According to MACE-MPA-0 (machine-learned potential), CdCu2SeSnTe3 [Cm, No. 8] (+3% uniaxial deformation along [010]) has an E_strained − E_unstrained of 3.975 meV per atom and an applied uniaxial stress (σ > 0 for tension) of 1.429 GPa.